Crystal; System; Method; Remark; Isotropic ⁵⁷Fe hyperfine coupling a [MHz]; Axial ⁵⁷Fe hyperfine coupling b (A∥ = a + 2b) [MHz]
α-GaN; iron replacing gallium adjacent to interstitial nitrogen, charge 0, spin 2, about Cs symmetry, nucleus: Fe with 5 N at 1.77 to 2.06 Å, part of the defect and with the most spin; r²SCAN on HSE06 geometries; "transition-metal guests' couplings missed their lab check; the orbital term is left out, and may be large"; -10.7; -3.68
β-Ga2O3; iron replacing gallium adjacent to germanium replacing gallium, charge 0, spin 2, on the Ga site with 4 O at a mean 1.84 Å and the Ga site with 6 O at a mean 2.00 Å, about C1 symmetry, nucleus: Fe with 6 O at 2.00 to 2.20 Å, part of the defect and with the most spin; hybrid DFT (HSE06); "transition-metal guests' couplings missed their lab check; the orbital term is left out, and may be large"; -21.2; 5.81